DFT results

Compound & System & Functional & Remark & Result \\
\hline
zircon-type HfSiO4 & hafnium-site nickel (Ni(Hf)) & r2SCAN meta-GGA & - & dNN(Ni–O) at q = +2 1.83 angstrom; off-center displacement of Ni (charge state +2) 0.48 angstrom; dNN(Ni–O) at q = -1 2.00 angstrom; off-center displacement of Ni (charge state -1) 0.20 angstrom; dNN(Ni–O) at q = -2 2.07 angstrom; off-center displacement of Ni (charge state -2) 0.34 angstrom \\
Y3Al5O12 garnet & nickel interstitial defect (Ni(i)) & r2SCAN meta-GGA & this charge state isn't settled & dNN(Ni–O) at q = +3 1.82 angstrom \\
cubic Dy2O3 & Ni on Dy's site, on the 8a site with 6 O neighbours at a mean 2.28 Å & HSE06 hybrid DFT & this charge state isn't settled & dNN(Ni–O) at q = +3 1.83 angstrom; off-center displacement of Ni (charge state +3) 0.28 angstrom \\